At the r²SCAN level, K₃Na₃LiAl₃Ge₂O₁₂(0 1 1) (space group #1) shows a surface energy per unit area of 0.96 J/m2.

At the HSE level, Li₂HfGeO₅ (space group #129) shows a computed bandgap energy of 6.14 eV.

According to r²SCAN, Zr7PtB8N2 (space group P-6m2) has an E_f of -1.20 eV/atom.

At the G0W0 with spin-orbit coupling level, Zr₃AsN₃ (space group #12) shows a computed bandgap energy of 0.73 eV.

According to r2SCAN+rVV10, Sr₃SiO(1 2 1) (space group #62) has a surface energy per unit area of 0.81 J/m2.

According to r²SCAN, Ni₅Ge₃ (space group #166) has an E_f of -0.11 eV/atom.

At the r²SCAN level, GeV₂O₄ (space group #227) shows a mean atomic volume of 10.6 Å3/atom.

According to GGA-PBEsol, Ni₂CuZn₂Si(1 0 2) (space group #123) (spin-paired calculation) has a surface energy per unit area of 1.63 J/m2.